First-principles data

crystal & symmetry & theory & result \\
\hline
cubic MnRh$_2$S$_4$ & #227 & hybrid DFT (HSE06) & calculated minimum direct energy gap 1.91 eV \\
monoclinic SrPTe$_3$ & #14 & hybrid DFT (HSE06) & calculated minimum direct energy gap 1.96 eV; calculated band gap including spin-orbit coupling 1.77 eV; calculated direct band gap with SOC 1.91 eV \\